First-principles data

| compound | system | functional | remark | defect level (+3/+2) above EV of a-ZrO2 [eV] |
|---|---|---|---|---|
| V_O–2H complex near the interface of a-ZrO2 on a-Al2O3 | at a depth of 0.1 Å in amorphous Al2O3 from interface 1 | HISS | one site in one model; a metastable level in HSE06; the glass itself may hold the carrier; the passivant doesn't stay bonded at the defect; the same calculation in HSE06 missed its lab check | 0.96 |